| Crystal | Space group | System | Functional | WF [eV] |
|---|---|---|---|---|
| Ni3RhGa4 | P4/mmm | (111) surface, no spin | r2SCAN meta-GGA | 4.77 |